| compound | space group | case | theory | result |
|---|---|---|---|---|
| La<sub>2</sub>PdS<sub>5</sub> | I4/mmm | - | r²SCAN+rVV10 | density 5.33 g/cm^3; formation energy ΔE<sub>cp</sub> relative to the most competing phases 321 meV/atom; cohesion energy 4.97 eV/atom; electronic DOS g(E<sub>F</sub>) 0.50 per eV per atom |
| WMn<sub>4</sub>SiB<sub>2</sub> | I4/mcm | - | r²SCAN | density 8.35 g/cm^3; formation energy ΔE<sub>cp</sub> relative to the most competing phases 130 meV/atom; cohesion energy 5.00 eV/atom; electronic DOS g(E<sub>F</sub>) 0.43 per eV per atom |
| Gd<sub>2</sub>Zn<sub>2</sub>O<sub>5</sub> | I-42d | - | r²SCAN | V/N 14 Å³ per atom |
| MgMn<sub>2</sub>Rh<sub>2</sub>P<sub>4</sub> | P2<sub>1</sub>/m | - | r²SCAN+rVV10 | largest local moment 3.56 Bohr magnetons; J<sub>s</sub> 0.00 T; absolute value of the spin polarization at E<sub>F</sub> 0.00 %; min(E<sub>non</sub>-FM) − E<sub>FM</sub> -80 meV per magnetic atom |
| Ag<sub>3</sub>CuTeS | P1 | - | HSE06+D3 | net spin moment 0.0 μB/atom |
| HfWO<sub>4</sub> | P2<sub>1</sub>/c | non-spin-polarized | r²SCAN | V/N 12 Å³ per atom |
| Ruddlesden-Popper Ba<sub>3</sub>Zr<sub>2</sub>S<sub>7</sub> | P4<sub>2</sub>/mnm | - | r²SCAN+rVV10 | ΔH<sub>f</sub> -2.2 eV/atom |
| CaCu<sub>3</sub>O<sub>4</sub> | P2/m | - | r²SCAN+U | computed minimum vertical gap between the valence and conduction bands 1.72 eV |
| Ca<sub>2</sub>Cu<sub>2</sub>Te<sub>3</sub> | P-3m1 | - | r²SCAN | density 5.24 g/cm^3; formation energy ΔE<sub>cp</sub> relative to the most competing phases 35 meV/atom; cohesion energy 3.78 eV/atom; electronic DOS g(E<sub>F</sub>) 0.01 per eV per atom |
| CaBiO(PO<sub>4</sub>) | P-1 | - | r²SCAN+rVV10 | average voltage vs. Li down to 1.5 V 2.31 V; gravimetric Li capacity (1.5 V lower cut-off) 223 mAh/g; relative volume change upon reaction with lithium down to 1.5 V 27 %; capacity fraction attributable to Bi if fully reduced 100 % |
| Zn<sub>3</sub>O<sub>2</sub>S | P1 | - | r²SCAN+rVV10 | density 5.11 g/cm^3; formation energy ΔE<sub>cp</sub> relative to the most competing phases 39 meV/atom; cohesion energy 3.70 eV/atom |
| ScRu<sub>2</sub>Si<sub>2</sub> | I4/mmm | - | r²SCAN | bulk modulus 175 GPa |
| RbU<sub>2</sub>O<sub>6</sub> | P4mm | - | r²SCAN | density 7.11 g/cm^3; formation energy ΔE<sub>cp</sub> relative to the most competing phases 45 meV/atom; cohesion energy 6.39 eV/atom |
| LiBeSc<sub>5</sub>V<sub>2</sub>N<sub>8</sub> | P2/m | - | r²SCAN | density 4.42 g/cm^3; formation energy ΔE<sub>cp</sub> relative to the most competing phases 79 meV/atom; cohesion energy 6.00 eV/atom |
| LiCoTe | P4/nmm | - | r²SCAN | largest local moment 1.87 Bohr magnetons; J<sub>s</sub> 0.00 T; absolute value of the spin polarization at E<sub>F</sub> 0.00 %; min(E<sub>non</sub>-FM) − E<sub>FM</sub> -10 meV per magnetic atom |
| Cu2NbO4F | Cmc21 | - | r²SCAN | computed E<sub>gap</sub> 1.0 eV |
| SrTaCu2As3 | Pnma | - | r²SCAN | V/N 19 Å³ per atom |
| Mg<sub>3</sub>V<sub>2</sub>O<sub>5</sub> | C2/m | - | LDA+U | spin-spiral wave vector magnitude q from the generalized Bloch theorem 514 ° per nm |
| (100) Mg<sub>3</sub>In<sub>4</sub>Te<sub>9</sub> surface | C2 | - | r²SCAN+rVV10 | surface energy γ 0.5 J/m2 |
| rhombohedral Na₂O₆RuSb | R3̄ | - | r²SCAN | density 4.81 g/cm^3; formation energy ΔE<sub>cp</sub> relative to the most competing phases 1 meV/atom; cohesion energy 4.40 eV/atom |
| (120) K<sub>2</sub>SnO<sub>3</sub> surface | Pnma | - | r²SCAN | surface energy γ 0.6 J/m2 |
| FeCoAs | F-43m | - | r²SCAN | net spin moment 1.3 μB/atom |
| cubic perovskite KTaO<sub>3</sub> | - | - | PBEsol | net spin moment 0.0 μB/atom |
| Ti<sub>2</sub>GeWN<sub>6</sub> | R3 | - | r²SCAN | net spin moment 0.0 μB/atom |